Formula & Case & Method & Remark & Result \\
\hline
SiPh(OMe)3 adsorbed on bare TiN(100) & coverage 0.56 × 10¹⁴ cm⁻², molecular state & vdW-DF2 & - & shortest bond from adsorbate O to surface Ti 2.42 Å \\
SOCl$_2$/C54-TiSi$_2$(001), clean surface & coverage 0.64 per nm², reacted: split into S (on Si and Ti), O (on Si and Ti) and 2 × Cl (on Ti), 1 S-O and 2 S-Cl bonds opened & optB88-vdW & the slab relaxes otherwise than in r2SCAN+rVV10; the thin slab distorts; the surface is metastable, as it has a lower form & shortest bond from adsorbate O to surface Ti 1.89 Å \\
Si(OEt)4 adsorbed on hydroxylated anatase TiO2(001), with 4.7 terminal OH per nm² & coverage 0.78 per nm², intact & r²SCAN+rVV10 & the real surface's reconstruction is left out & shortest bond from adsorbate O to surface Ti 2.04 Å; shortest bond from adsorbate Si to surface O 1.69 Å; shortest hydrogen bond (O-H···O, from the surface's H to the acceptor) 2.14 Å; largest change in Si-O bond length on adsorption 0.197 Å; largest change in C-O bond length on adsorption 0.013 Å \\